DFT results

Q: What does r²SCAN give for PrP$_{5}$ (praseodymium phosphide) (P2$_{1}$/m)?
A: The ΔE(VB1–VB2) is 0.20 eV.

Q: What does r2SCAN+U give for Cd$_{2}$MnPaO$_{6}$ (cadmium manganese protactinium oxide) (P$\bar{1}$)?
A: The energy above the hull (EAH) is 83 meV atom⁻¹, the mass per unit volume is 7.57 g/cm³ and the energy of formation including the spin-orbit interaction is -2.384 eV atom⁻¹.

Task: estimate the r²SCAN result for SrPd$_{2}$SnAs (strontium palladium tin arsenide) (P4/nmm).
Answer: V$_{zz}$ at the As nucleus -11.8 ×10²¹ V/m², asymmetry parameter η of the As EFG tensor 0.00, absolute value of the nuclear quadrupole coupling constant of arsenic 88.9 MHz and As NQR frequency ν$_{NQR}$ (highest line) 44.4 MHz

Q: What does r²SCAN give for the Ba-Au-Zn compound BaAuZn$_{2}$ (R3m)?
A: The mean Ba Bader volume is 31.0 Å^3, the mean Au Bader volume is 29.3 Å^3 and the mean Zn Bader volume is 20.4 Å^3.